Q: What does vdW-DF-cx give for wurtzite BN (remark: doubtful: it includes the strain energy of another functional's geometry)?
A: The structural energy difference relative to the P63/mmc form is -24.55 meV per atom.